Simulation summary

1. zinc-blende MgTe, aluminum-for-magnesium substitution (Al_{Mg}): r²SCAN+rVV10 with HSE06 band edges unpaired electron count at charge +1 0.00, unpaired electron count at charge 0 1, unpaired electron count at charge -1 0.00
2. monoclinic MnPtCl6 in No. 5: r²SCAN+U+rVV10 ΔHf -1.01 eV atom⁻¹